DFT results

crystal & symmetry & case & functional & remark & result \\
\hline
Al$_5$InP$_2$As$_3$Sb & Pmm2, No. 25 & - & DFT-r2SCAN & - & E$_f$ -0.53 eV/atom \\
Mo$_2$Pd$_3$ & - & (001) thin film, thickness ≈ 10 Å, indexed as {100} in the underlying cubic cell, Ni substituted for the outermost Pd & DFT-PBEsol & - & work function 4.40 eV \\
Y6Ag6Al15Ge & P1 & - & DFT-HSE06 & - & N(E) within ~0.4 eV of E$_F$ 0.321 states/eV per atom \\
Pt8PdAl2 & C2/m & - & DFT-r2SCAN & - & shortest nearest-neighbor distance 2.588 angstrom \\
O1-NiO$_2$ & P-3m1, No. 164 & substitutional Cu on the Ni site (Cu$_\text{Ni}$), 1-in-9 replacement & HSE06+D3(BJ) & - & calculated gap between the highest occupied and lowest unoccupied levels 0.000 eV; total magnetic moment per cell 1 μ_B; maximum local spin moment 0.685 μ_B \\
WRu$_4$Al$_3$(100) surface & I4/mmm, No. 139 & 8.5 Å slab & DFT-HSE06 & - & work function 4.78 eV \\
ordered Zn$_{0.625}$Cd$_{0.375}$Te & P1, No. 1 & - & DFT-r2SCAN & doubtful: it includes the strain energy of another functional's geometry & E$_f$ -0.42 eV/atom \\
B2 IrAl & Pm-3m & Sc substituting for Ir, 1 in 16 & DFT (LDA) & doubtful: it includes the strain energy of another functional's geometry & substitution energy 1.76 eV \\